Computed values

When a free-standing rutile (P42/mnm) TiO₂(101) slab with 6 cation layers (after in-plane lattice relaxation, areas referred to the as-cut slab, bare surfaces) is calculated with r²SCAN+rVV10 (remark: not checked against measurements; these methods wrongly put other TiO2 phases below rutile), the excess energy over the rutile-type (P42/mnm) bulk crystal is 380.0 meV per cation.